Computed values

With DFT-PBE, we obtain for SnPbO₃ in R3c, no. 161 a formation energy per atom of -1.39 eV per atom.
Calculations on In2Ga5As7 in R3m with PET-OMAD-S (machine-learned potential) yield a C44 of 27.54 GPa.
With DFT-PBEsol, we obtain for NiRuSi₄ in R-3m, no. 166 a theoretical density of 5.422 g/cm3, a mean nearest-neighbor separation of 2.352 Å, an a of 3.860 Å, a lattice constant c of 19.37 Å and an avg. NN distance at the Ni site (8 neighbors) of 2.354 Å.
With r²SCAN+rVV10, we obtain for TaHfSe₄ in C2/m, no. 12 a density of states N(E) averaged over approximately EF ± 0.2 eV of 0.329 states/eV per atom.
Calculations on ordered Hg₀.₅Zn₀.₅S₀.₅Te₀.₅ in Pmm2, no. 25 ((001) biaxial strain, ε = -0.8%) with PET-OMat-S+D3(BJ) (machine-learned potential) (remark: without LO-TO splitting) yield a maximum zone-center phonon frequency (no LO-TO splitting) of 250 cm⁻¹.
Calculations on GaCu₂ScO₄ in P-3m1, no. 164 (at a pressure of 3 GPa) with DFT-PBEsol yield an a of 3.065 Å, a lattice constant c of 11.37 Å, a theoretical density of 5.491 g/cm3, a mean nearest-neighbor separation of 1.875 Å, a shortest O–neighbor distance in the first coordination shell of 1.812 Å and a first-shell O bond distance (max.) of 2.018 Å.
Calculations on ordered SbOBr₀.₅I₀.₅ in P4mm, no. 99 with PBE+D3 yield a K0 of 40 GPa.
Calculations on ordered HgSe₀.₂₅Te₀.₇₅ in R3m, no. 160 (+0.5% uniaxial strain parallel to [0001]) with DFT-PBE yield a V/N of 35.5 Å³ per atom.